Computed values

Formula	Symmetry	Functional	Result
C13H12O5	P21	r2SCAN+rVV10 shifted to the HSE06 gap	long-wavelength refractive index 1.71; clamped-ion dielectric permittivity ε(∞) 2.92; index of refraction at 589 nm 1.75; static electronic birefringence 0.170; Δn(589 nm) 0.201; Abbe no. 25
AsBa2	Cmc21, orthorhombic	r2SCAN+rVV10 shifted to the HSE06 gap	long-wavelength refractive index 3.44; clamped-ion dielectric permittivity ε(∞) 11.9; index of refraction at 589 nm 3.25; static electronic birefringence 0.714; Δn(589 nm) 0.336; photon energy at which the direct absorption coefficient reaches 1 μm⁻¹ 0.61 eV
C11H10N2O2S2	P-1, triclinic	r2SCAN+rVV10 shifted to the HSE06 gap	long-wavelength refractive index 1.94; clamped-ion dielectric permittivity ε(∞) 3.78; index of refraction at 589 nm 2.05; static electronic birefringence 0.635; Δn(589 nm) 0.791; Abbe no. 11
InS6Sb3	Cmc21, orthorhombic	r2SCAN+rVV10 shifted to the HSE06 gap	long-wavelength refractive index 3.01; clamped-ion dielectric permittivity ε(∞) 9.06; index of refraction at 589 nm 3.66; static electronic birefringence 0.220; Δn(589 nm) 0.398; photon energy at which the direct absorption coefficient reaches 1 μm⁻¹ 2.05 eV